Calculated properties

crystal & space group & method & ΔE$_{f}$ [eV/atom] \\
\hline
B$_{5}$PAs$_{2}$Sb$_{2}$ & #44 & DFT-PBEsol & 0.10 \\
RbZn$_{2}$BO$_{3}$Cl$_{2}$ & #155 & DFT-HSE06 & -1.98 \\
Ca$_{2}$H$_{3}$Br & #164 & DFT-r2SCAN & -1.12 \\
GaClBrI & #11 & PET-MAD-S 1.6+D3(BJ) (machine-learned potential) & -1.03 \\